Computed values

We ran LDA on triclinic C16H4F6P2Se2 (P-1) (under 3 GPa) and found that its reciprocal of the direction-averaged inverse hole effective mass is 1.708 m0.